First-principles data

| formula | symmetry | theory | remark | r2SCAN gap without the coupling [eV] |
|---|---|---|---|---|
| Cs$_{2}$AgSb | Cmcm | r2SCAN | - | 1.40 |
| FrK4Cl5 | Immm | r2SCAN | - | 5.23 |
| Cs$_{2}$Ce$_{2}$Se$_{5}$ | Cmce | r2SCAN | - | 0.53 |
| LiTl$_{2}$Rh$_{3}$F$_{12}$ | R$\bar{3}$m | r2SCAN | - | 1.67 |
| In2SeS | P3m1 | r2SCAN | - | 0.79 |
| C$_{9}$H$_{13}$ClNO$_{2}$P | P$\bar{1}$ | r2SCAN | - | 4.42 |
| RbLi2AcSb2 | P-3m1 | r2SCAN | - | 1.14 |
| Ca$_{6}$Cu$_{3}$N$_{5}$ | P4$_{2}$mc | r2SCAN | - | 1.13 |
| CsBaScBr$_{6}$ | P$\bar{3}$1c | r2SCAN | - | 3.91 |
| Li2PaSbO6 | R-3 | r2SCAN | - | 3.51 |
| RaGaSiH | P3m1 | r2SCAN | - | 0.88 |
| CsLiHgF4 | P21/m | r2SCAN | - | 3.21 |
| ZrSnSeS$_{3}$ | Pmn2$_{1}$ | r2SCAN | - | 0.35 |
| CaPbMgO4 | Imma | r2SCAN | - | 1.80 |
| KCuSc$_{2}$S$_{4}$ | Cmcm | r2SCAN | - | 0.91 |
| Y2AgNpO8 | C2/m | r2SCAN | Its Ag is formally divalent, but has no moment here. Opposed spins weren't tried, and may lie lower and have a far wider gap, so this state and its values may be false | 0.99 |